Computed values

Within r2SCAN+rVV10, the band of the O-H stretch of weakly hydrogen-bonded OH bonded to Si (one mode per cell) at the reacting site after the step O-Mo(NMe2)3* → O-MoH(NMe2)2* + MeN=CH2 (earlier: Mo(NMe2)4 binds at O-H and loses NMe2 as HNMe2) on α-cristobalite SiO$_{2}$(101) with a single-silanol density of 4.9 nm⁻² (slab model with a cell area of 1.6 nm²) (remark: not checked against measurements; the product may have lower forms) is found to have an infrared intensity (per cell, field normal to the surface) of 170 km/mol.
Within GGA-PBEsol, the band of the umbrella of CH3 bonded to Al (one mode per cell) at the reacting site after the step AlMe2* → AlMe* + Me* (earlier: AlMe3 monomer dissociates at its bond to Me) on bare amorphous InGaZnO4 (1.2 nm² cell) (remark: not checked against measurements; one small patch, and a learned potential made the glass; the product may have lower forms) is found to have an infrared intensity (per cell, field normal to the surface) of 7.3 km/mol.
The band of the Si-H stretch of SiH bonded to three Si (one mode per cell) beside the reacting site before the step SnH4(g) → SnH3* + H* (at two bonded surface atoms (bare Si and bare Si)) on otherwise hydrogen-covered silicon (110) face (slab model with a cell area of 1.3 nm²) was studied in rev-vdW-DF2 (remark: not checked against measurements), where its infrared intensity (per cell, field normal to the surface) equals 9.8 km/mol.
The band of the O-H stretch of OH bonded to Hf (one mode per cell) at the reacting site before the step O-H* + TiCl4 → O-TiCl3* + HCl on hydroxylated m-HfO$_{2}$($\bar{1}$11) with 2.3 terminal and 2.3 bridging OH groups per nm² (slab model with a cell area of 1.3 nm²) was studied in r2SCAN+rVV10 (remark: not checked against measurements), where its infrared intensity (per cell, field normal to the surface) equals 13 km/mol.